First-principles data

Formula; Symmetry; System; Functional; Remark; Magnetic moment [μB/atom]
CoNiSi; Pnma, orthorhombic; (001) surface plane, 3.5 Å film; PBEsol; -; 0.3
Li3TbBi2; P-3m1; -; vdW-DF2; -; 1.0
TiNb2Mn3; P4/mmm; -; AM05; -; 0.0
Ti2NbVO8; Imm2; -; PBEsol; -; 0.2
NaMgCuF6; P312, trigonal; (11-20) surface plane, 5.1 Å film; r2SCAN+rVV10; doubtful: the run may have ended in a false, metastable or unconverged electronic or spin state; 0.0
ErAu4; I4/m, tetragonal; -; PBEsol+SOC; -; 0.5
ScFeIrRh; F-43m; (110) surface, 6.5 Å film; BEEF-vdW; -; 1.0
SrNi2F6; C2/m, monoclinic; -; HSE06; -; 0.4
Pu2Pd2In; P4/mbm, tetragonal; (101) surface plane, 6.9 Å film; LDA; not the ground state; 2.2
Rh2Ni; P-3m1, trigonal; (10-10) surface plane, 9.1 Å film; PBEsol; -; 0.3
ZnOsF6; P3, trigonal; -; LDA; -; 0.3
BaSr; -; (10-10) film, about 11 Å thick, with Eu for the outermost Ba; PBEsol; -; 1.2
Hf2TiCrC4; C2/m, monoclinic; -; r²SCAN; -; 0.2
LuMn2Ge2; I4/mmm; (100) surface, 5.8 Å film; r²SCAN; -; 1.4
Hf6MnAsP; P-6; -; LDA; -; 0.0
KRhF6; R-3m, rhombohedral; -; r²SCAN; -; 0.2